Relaxed structures from a DFT study of S on As's site next to interstitial H in GaAs (F-43m)

They can include metastable forms, forms that only their symmetry keeps from distorting, and reference structures, such as a clean host or a free molecule. Many lattices were held, and may come from another functional. Learned potentials proposed many of the starting structures, and made any amorphous part.

A supercell with the defect (31 As, 32 Ga, 1 H and 1 S atoms), relaxed in r2SCAN:
65
Lattice="0 0 -11.3358 11.3362 0 0 0 -11.3362 0" pbc="T T T"
Ga 2.824 -8.484 -11.319
Ga 8.49 -8.505 -11.275
Ga 2.816 -2.847 -11.319
Ga 8.512 -2.843 -11.324
As 1.416 -9.92 -9.916
S 7.127 -9.877 -9.878
As 4.276 -7.098 -9.913
As 9.916 -7.089 -9.892
As 1.383 -4.278 -9.919
As 7.084 -4.255 -9.92
As 9.895 -1.388 -9.914
As 4.204 -1.458 -9.838
Ga 2.826 -11.319 -8.481
Ga 8.492 -11.271 -8.512
Ga 0.018 -8.494 -8.492
Ga 5.729 -8.505 -8.514
Ga 2.84 -5.669 -8.499
Ga 8.511 -5.647 -8.493
Ga 5.68 -2.843 -8.492
Ga 11.327 -2.824 -8.503
As 4.285 -9.913 -7.103
As 9.921 -9.898 -7.083
As 1.43 -7.08 -7.074
As 7.112 -7.089 -7.088
As 4.253 -4.254 -7.084
As 9.93 -4.24 -7.074
As 1.414 -1.415 -7.084
As 7.09 -1.388 -7.109
Ga 2.842 -8.508 -5.672
Ga 8.512 -8.494 -5.65
Ga 0.012 -5.658 -5.656
Ga 5.662 -5.687 -5.688
Ga 2.841 -2.827 -5.672
Ga 8.501 -2.824 -5.677
Ga 5.667 -0.006 -5.673
Ga 11.322 -0.007 -5.682
As 1.396 -9.926 -4.272
As 7.088 -9.92 -4.252
As 4.252 -7.088 -4.255
As 7.085 -4.278 -4.285
As 4.257 -1.415 -4.264
As 9.92 -1.414 -4.254
As 9.93 -7.08 -4.238
As 1.428 -4.243 -4.24
Ga 5.685 -2.847 -2.852
Ga 2.83 -11.319 -2.838
Ga 8.523 -11.319 -2.842
Ga 5.685 -8.484 -2.844
Ga 11.332 -8.508 -2.826
Ga 2.838 -5.676 -2.83
Ga 8.505 -5.669 -2.828
Ga 11.332 -2.827 -2.827
As 7.166 -1.458 -1.464
As 9.901 -9.913 -1.383
As 4.221 -9.832 -1.447
As 1.412 -7.088 -1.416
As 7.091 -7.098 -1.393
As 4.248 -4.26 -1.42
As 9.92 -4.254 -1.415
H 4.234 -1.461 -1.434
As 1.404 -1.415 -1.411
Ga 5.153 -0.517 -0.515
Ga 5.657 -5.666 -0.011
Ga 11.316 -5.687 -0.006
Ga 11.331 -0.006 -0.001

A supercell with the defect (31 As, 32 Ga, 1 H and 1 S atoms), relaxed in HSE06:
65
Lattice="0 0 -11.3358 11.3362 0 0 0 -11.3362 0" pbc="T T T"
Ga 2.823 -8.484 -11.319
Ga 8.489 -8.506 -11.276
Ga 2.818 -2.844 -11.32
Ga 8.512 -2.843 -11.324
As 1.415 -9.92 -9.916
S 7.128 -9.875 -9.876
As 4.275 -7.098 -9.913
As 9.915 -7.089 -9.894
As 1.385 -4.277 -9.919
As 7.084 -4.255 -9.92
As 9.896 -1.388 -9.914
As 4.204 -1.457 -9.838
Ga 2.825 -11.319 -8.48
Ga 8.491 -11.272 -8.513
Ga 0.016 -8.495 -8.492
Ga 5.728 -8.507 -8.515
Ga 2.84 -5.669 -8.499
Ga 8.511 -5.649 -8.493
Ga 5.68 -2.843 -8.492
Ga 11.329 -2.825 -8.502
As 4.284 -9.912 -7.103
As 9.92 -9.899 -7.084
As 1.429 -7.081 -7.075
As 7.11 -7.089 -7.089
As 4.253 -4.254 -7.084
As 9.929 -4.241 -7.075
As 1.414 -1.415 -7.083
As 7.09 -1.388 -7.108
Ga 2.842 -8.507 -5.67
Ga 8.512 -8.495 -5.652
Ga 0.011 -5.66 -5.657
Ga 5.663 -5.686 -5.687
Ga 2.84 -2.829 -5.67
Ga 8.502 -2.825 -5.675
Ga 5.668 -0.005 -5.672
Ga 11.324 -0.006 -5.68
As 1.398 -9.927 -4.27
As 7.088 -9.92 -4.253
As 4.252 -7.086 -4.255
As 7.084 -4.277 -4.283
As 4.257 -1.415 -4.264
As 9.921 -1.415 -4.254
As 9.929 -7.081 -4.238
As 1.427 -4.244 -4.241
Ga 2.833 -11.322 -2.835
Ga 8.524 -11.319 -2.843
Ga 5.685 -8.484 -2.845
Ga 11.334 -8.507 -2.826
Ga 2.84 -5.673 -2.828
Ga 8.505 -5.669 -2.828
Ga 5.684 -2.844 -2.85
Ga 11.334 -2.829 -2.828
As 7.166 -1.457 -1.464
As 9.901 -9.912 -1.384
As 4.219 -9.831 -1.449
As 1.413 -7.086 -1.416
As 7.091 -7.098 -1.393
As 4.25 -4.255 -1.419
As 9.92 -4.254 -1.415
H 4.227 -1.467 -1.441
As 1.404 -1.415 -1.411
Ga 5.152 -0.518 -0.517
Ga 5.659 -5.666 -0.01
Ga 11.317 -5.686 -0.005
Ga 11.332 -0.005 -0.001

A supercell with the defect (31 As, 32 Ga, 1 H and 1 S atoms), relaxed in PBEsol:
65
Lattice="0 0 -11.3358 11.3362 0 0 0 -11.3362 0" pbc="T T T"
Ga 2.823 -8.48 -11.316
Ga 8.482 -8.511 -11.27
Ga 2.818 -2.844 -11.317
Ga 8.513 -2.842 -11.323
As 1.416 -9.92 -9.916
S 7.11 -9.892 -9.894
As 4.275 -7.095 -9.911
As 9.913 -7.092 -9.892
As 1.379 -4.278 -9.923
As 7.084 -4.255 -9.92
As 9.895 -1.386 -9.913
As 4.202 -1.456 -9.835
Ga 2.825 -11.316 -8.476
Ga 8.487 -11.264 -8.517
Ga 0.018 -8.495 -8.492
Ga 5.734 -8.511 -8.522
Ga 2.838 -5.666 -8.499
Ga 8.511 -5.647 -8.493
Ga 5.681 -2.842 -8.491
Ga 11.327 -2.825 -8.502
As 4.287 -9.911 -7.101
As 9.92 -9.897 -7.084
As 1.43 -7.08 -7.074
As 7.112 -7.092 -7.091
As 4.252 -4.252 -7.084
As 9.93 -4.241 -7.074
As 1.414 -1.415 -7.083
As 7.091 -1.386 -7.11
Ga 2.84 -8.508 -5.67
Ga 8.512 -8.495 -5.65
Ga 0.011 -5.66 -5.656
Ga 5.66 -5.691 -5.692
Ga 2.841 -2.827 -5.668
Ga 8.502 -2.825 -5.677
Ga 5.668 -0.007 -5.672
Ga 11.323 -0.007 -5.681
As 1.4 -9.932 -4.268
As 7.088 -9.92 -4.252
As 4.25 -7.086 -4.255
As 7.081 -4.278 -4.289
As 4.259 -1.415 -4.26
As 9.921 -1.415 -4.254
As 9.93 -7.08 -4.238
As 1.427 -4.244 -4.24
Ga 5.687 -2.844 -2.85
Ga 2.84 -11.319 -2.828
Ga 8.528 -11.316 -2.843
Ga 5.688 -8.48 -2.845
Ga 11.335 -8.509 -2.828
Ga 2.841 -5.672 -2.827
Ga 8.505 -5.666 -2.83
Ga 0 -2.827 -2.827
As 7.168 -1.456 -1.465
As 9.903 -9.911 -1.381
As 4.226 -9.825 -1.442
As 1.413 -7.086 -1.418
As 7.093 -7.095 -1.393
As 4.249 -4.251 -1.419
As 9.92 -4.252 -1.416
H 4.221 -1.477 -1.446
As 1.409 -1.415 -1.409
Ga 5.154 -0.518 -0.514
Ga 5.657 -5.665 -0.011
Ga 11.312 -5.691 -0.008
Ga 11.333 -0.007 0

A supercell with the defect (31 As, 32 Ga, 1 H and 1 S atoms), relaxed in RPBE:
65
Lattice="0 0 -11.3358 11.3362 0 0 0 -11.3362 0" pbc="T T T"
Ga 2.819 -8.476 -11.311
Ga 8.471 -8.522 -11.273
Ga 2.822 -2.839 -11.309
Ga 8.515 -2.848 -11.317
As 1.414 -9.922 -9.916
S 7.08 -9.922 -9.924
As 4.274 -7.094 -9.908
As 9.904 -7.101 -9.893
As 1.376 -4.282 -9.926
As 7.081 -4.264 -9.923
As 9.895 -1.388 -9.91
As 4.21 -1.452 -9.823
Ga 2.824 -11.311 -8.471
Ga 8.476 -11.265 -8.528
Ga 0.017 -8.495 -8.493
Ga 5.731 -8.522 -8.533
Ga 2.836 -5.663 -8.499
Ga 8.511 -5.649 -8.493
Ga 5.687 -2.848 -8.489
Ga 11.33 -2.826 -8.504
As 4.287 -9.908 -7.099
As 9.913 -9.898 -7.092
As 1.43 -7.08 -7.074
As 7.111 -7.101 -7.1
As 4.252 -4.251 -7.082
As 9.93 -4.241 -7.074
As 1.415 -1.416 -7.082
As 7.094 -1.388 -7.109
Ga 2.839 -8.508 -5.668
Ga 8.511 -8.495 -5.65
Ga 0.011 -5.659 -5.657
Ga 5.659 -5.697 -5.699
Ga 2.844 -2.823 -5.664
Ga 8.501 -2.826 -5.674
Ga 5.667 -0.009 -5.672
Ga 11.317 -0.008 -5.687
As 1.398 -9.934 -4.27
As 7.088 -9.922 -4.253
As 4.249 -7.085 -4.254
As 7.078 -4.282 -4.292
As 4.26 -1.411 -4.254
As 9.922 -1.416 -4.253
As 9.93 -7.079 -4.238
As 1.428 -4.242 -4.24
Ga 2.846 -11.308 -2.822
Ga 8.533 -11.311 -2.844
Ga 0.001 -8.508 -2.829
Ga 5.693 -8.476 -2.849
Ga 2.841 -5.667 -2.827
Ga 8.505 -5.663 -2.832
Ga 0.004 -2.823 -2.824
Ga 5.695 -2.84 -2.846
As 7.181 -1.452 -1.458
As 9.906 -9.907 -1.381
As 4.234 -9.814 -1.434
As 1.414 -7.085 -1.419
As 7.096 -7.094 -1.394
As 9.922 -4.251 -1.417
As 4.25 -4.248 -1.418
H 4.231 -1.461 -1.436
As 1.414 -1.411 -1.407
Ga 5.168 -0.506 -0.5
Ga 5.653 -5.669 -0.016
Ga 11.305 -5.697 -0.009
Ga 11.332 -0.009 -0.001
